Calculated properties

Within r2SCAN+U with independent particles and r2SCAN+U's gap, where absorption reaches 1 per μm, Ruddlesden–Popper Sr3V2O7 in I4/mmm (remark: by direct transitions alone, 1.96 eV above the indirect gap) is found to have a photon energy at which absorption reaches 1 per μm of 2.46 eV.

As measured, SiSeS (phase not stated) has a density of 2.63 g/cm³ (orthorhombic, shock-synthesised). Within B3LYP, SiSeS in P21/c is found to have a calculated least direct gap of 4.52 eV, a calculated band gap with spin-orbit coupling of 4.37 eV, a density of 1.63 g/cm³ and an energy above competing phases of 27 meV/atom.